Calculated properties

CaSc2Pd2 intermetallic (space group P4/mbm, #127), neutral missing calcium atom, 30-atom supercell, elemental reference states by GGA-PBEsol -> defect formation energy 1.15 eV